{"compound": "HfTiO2", "space_group": "P-6", "method": "HSE", "calculated energy gap [eV]": 0.0}
{"compound": "monoclinic YHf₂NbO₈", "space_group": "C2, No. 5", "method": "r²SCAN", "calculated energy gap [eV]": 4.0}
{"compound": "orthorhombic Tl₂PdBrF₃", "space_group": "Amm2, No. 38", "method": "HSE", "calculated energy gap [eV]": 2.7}
{"compound": "Li3BrCl2", "space_group": "P-3m1", "method": "HSE", "calculated energy gap [eV]": 6.4}
{"compound": "tetragonal TiZnGa₂", "space_group": "P4/mmm, No. 123", "method": "r²SCAN", "calculated energy gap [eV]": 0.0}
{"compound": "monoclinic V₃O₄F", "space_group": "Cc, No. 9", "method": "r2SCAN+U", "calculated energy gap [eV]": 1.1}
{"compound": "hexagonal SrF₂", "space_group": "P-62m, No. 189", "method": "r2SCAN0", "calculated energy gap [eV]": 10.4}
{"compound": "trigonal SrMn(AsO₄)₂", "space_group": "P-3, No. 147", "method": "r2SCAN+U", "calculated energy gap [eV]": 2.4}